Q: What does GGA-PBEsol give for Li2 Si1 Zn1 (space group F-43m) (remark: without LO-TO splitting)?
A: The highest zone-center phonon frequency is 405 cm-1.

Task: estimate the MEAM (force field) result for Ni5 V1 (space group Cmmm) (remark: doubtful: it relaxed to a cell whose proportions differ from the given one's by over 8%; without LO-TO splitting).
Answer: highest zone-center phonon frequency 470 cm-1

Q: What does GGA-PBEsol give for Cu1 Ti2 V3 (space group R-3m) (remark: without LO-TO splitting)?
A: The highest zone-center phonon frequency is 359 cm-1.

Task: estimate the SevenNet-l3i5 (machine-learned potential) result for Cd5PbS3Se3 (space group P3m1) (remark: without LO-TO splitting).
Answer: highest zone-center phonon frequency 256 cm-1